| formula | symmetry | system | theory | remark | static relative permittivity | experiment |
|---|---|---|---|---|---|---|
| YPS4 | I-4 | - | DFT (PBEsol) | - | 13.7 | - |
| Al3P2N | Cmc2_1, #36 | - | DFT (PBEsol) | - | 11.8 | - |
| YTaO4 (yttrium tantalum oxide) | I4_1/amd, #141 | - | DFT (PBEsol) | - | 12.3 | - |
| ZnSiN2 | R-3m, #166 | - | DFT (PBEsol) | - | 42.9 | - |
| rocksalt SrS | - | (111) biaxial strain, ε = +1.5% | DFT (PBEsol) | - | 11.9 | unstrained SrS (Fm-3m): static permittivity = 9.4 |
| Li2CAs2 | I4/mmm, #139 | - | DFT (PBEsol) | doubtful | 19.8 | - |
| Cu3AlIn2O6 (copper aluminum indium oxide) | C2/m, #12 | - | DFT (PBEsol) | doubtful | 9.1 | - |
| SnCs2Br2Cl4 | I4/mmm, #139 | - | DFT (PBEsol) | - | 6.4 | - |
| K4HF3 | Pm-3m, #221 | - | DFT (PBEsol) | - | 6.4 | - |
| ScInGaN3 (scandium indium gallium nitride) | P3m1, #156 | - | DFT (PBEsol) | - | 46.6 | - |
| LaScO3 (lanthanum scandium oxide) | P-6m2, #187 | - | DFT (PBEsol) | - | 16.6 | LaScO3 (Pnma): static permittivity = 30 (298 K) |
| Rb4IBr3 | Pm-3m | - | DFT (PBEsol) | - | 5.8 | - |
| Al2InP2As | I-4m2, #119 | - | DFT (PBEsol) | - | 11.9 | - |
| InScN2 | P3m1 | - | DFT (PBEsol) | - | 13.1 | - |
| PbZnS2 (lead zinc sulfide) | P-4m2, #115 | - | DFT (PBEsol) | - | 12.6 | - |
| KNa3I4 (potassium sodium iodide) | Pm-3m, #221 | - | DFT (PBE) | - | 10.9 | - |
| RbK3H4 | Pm-3m | - | DFT (PBEsol) | - | 8.5 | - |
| GaN (gallium nitride) | - | - | DFT (PBEsol) | - | 10.4 | static permittivity = 8.9 (300 K) |
| KCdP (potassium cadmium phosphide) | P4/nmm, #129 | - | DFT (PBEsol) | doubtful | 17.3 | - |
| NaCl-type CaS | - | at 1 GPa | DFT (PBEsol) | - | 11.3 | CaS (Fm-3m) at ambient pressure: static permittivity = 9.3 |
| SnZrSe4 (tin zirconium selenide) | I-4, #82 | - | DFT (PBEsol) | doubtful | 13.5 | - |
| CaMg2As2 | P-3m1 | at 3 GPa | DFT (PBEsol) | - | 14.6 | - |
| ScGaAl2N4 (scandium gallium aluminum nitride) | P-42m, #111 | - | DFT (PBEsol) | - | 10.5 | - |
| K4HCl3 | Pm-3m, #221 | - | DFT (PBEsol) | - | 11.6 | - |